Formula	Space group	Theory	Theoretical minimum direct band gap [eV]
Na₂Ba₃PaS₆	C2/m, #12	HSE06	1.90